Simulation summary

- rubidium lead oxide Rb₂PbO₂ (space group #2): HSE06 with spin-orbit coupling, on the junction's k-mesh theoretical band gap of the junction's crystal, with spin-orbit coupling 2.70 eV
- InAsSe (space group #62): HSE06 with spin-orbit coupling, on the junction's k-mesh theoretical band gap of the junction's crystal, with spin-orbit coupling 1.24 eV
- CaMgS2 (space group R-3m): HSE06 with spin-orbit coupling, on the junction's k-mesh theoretical band gap of the junction's crystal, with spin-orbit coupling 3.79 eV
- corundum-type Ga₂O₃: HSE06 with spin-orbit coupling, on the junction's k-mesh theoretical band gap of the junction's crystal, with spin-orbit coupling 4.70 eV
- ordered CuIn₀.₅Ga₀.₅Te₂ (space group #82): HSE06 with spin-orbit coupling, on the junction's k-mesh theoretical band gap of the junction's crystal, with spin-orbit coupling 0.90 eV
- strontium selenide SrSe₃ (space group #41): HSE06 with spin-orbit coupling, on the junction's k-mesh theoretical band gap of the junction's crystal, with spin-orbit coupling 1.08 eV
- Ga₄GeSb₂Te (space group #121), donors: 5, acceptors: 5, bias: 0.3: HSE06 with spin-orbit coupling, on the junction's k-mesh theoretical band gap of the junction's crystal, with spin-orbit coupling 0.61 eV
- Mg2PtO4 (space group Imma), plane: (1 0 0), donors: 5, acceptors: 5, bias: 0.3, permittivity: 2: HSE06 with spin-orbit coupling, on the junction's k-mesh theoretical band gap of the junction's crystal, with spin-orbit coupling 2.96 eV